First-principles data

Calculations on N on O's site with added H near the interface of amorphous SiO2 on amorphous InGaZnO4 (1.3 Å into the amorphous InGaZnO4 from interface 1) with DFT-r2SCAN (remark: one site in one model; the glass itself may hold the carrier; the passivant doesn't stay bonded at the defect; includes a wider rearrangement of the stack; an unsure charge correction; the same calculation in HSE06 missed its lab check) yield a Fermi level above the amorphous InGaZnO4 VBM at which charge states +6 and 0 have equal formation energy of 1.03 eV.